[PBEsol] AcCuTeO6 (P312): net moment = 0.2 μB per atom
[HSE06] SiGe (Imm2): computed band gap = 0.7 eV [observed: Si0.5Ge0.5 (alloy, amorphous): optical gap = 1.45 eV (film, hydrogenated a-Si,Ge:H, about 50 at.% Ge, glow discharge, Tauc plot)]